We ran r²SCAN-L on CaCu2SeS in C2/m (remark: doubtful: it includes the strain energy of another functional's geometry) and found that its CaCu2S2–CaCu2Se2 mixing energy (P-3m1 endmembers as reference) is 3.902 meV/atom.

We ran r²SCAN-L on ordered CaCu2Se0.5S1.5 in Cm (remark: doubtful: it includes the strain energy of another functional's geometry) and found that its CaCu2S2–CaCu2Se2 mixing energy (P-3m1 endmembers as reference) is 4.788 meV/atom.